Calculated properties

CuTcN2 in P-6m2 was studied in r2SCAN, where its decomposition energy (negative if stable) equals -23 meV/atom.
Within r2SCAN, ZnGa2TiO6 in C2 is found to have a V/N of 10.8 Å³/atom.
Within r2SCAN, Pr3Lu3CrSbTe in P-6 (remark: 4f moments left out) is found to have a largest atomic magnetic moment of 3.47 Bohr magnetons, a magnetization of 0.00 T, a magnitude of the spin polarization at the Fermi level of 0.00 % and an energetic preference for ferromagnetism over the lowest-lying alternative ordering of -23 meV per magnetic atom.
Within r2SCAN+rVV10, YBe[BO3(OH)](OH) in P21/c is found to have a magnetic moment of 0.00 μ_B/atom.
Within r2SCAN+U, Bi17W3O33 in P1 is found to have a bulk modulus of 47 GPa.
Within r2SCAN+rVV10, a (11-22)-oriented Cr2VTe3 surface in P63/mcm is found to have an E_surf of 0.73 J/m2.
Re(NH3)2O(OH)2·2H2O in P-1 was studied in r2SCAN+rVV10, where its modulus of rigidity (G) equals 16 GPa and its tensile modulus equals 42 GPa.
The (100) surface of cadmium tin diarsenide (CdSnAs2) in Pna21 was studied in r2SCAN+rVV10, where its E_surf equals 0.62 J/m2.